First-principles data

Task: estimate the GGA-PBEsol result for MgCdSc3Ag (I4/mmm).
Answer: longitudinal wave speed cL in a polycrystal 4.877 km s⁻¹, polycrystalline transverse sound velocity 2.704 km s⁻¹ and Debye temperature (elastic) 325.8 K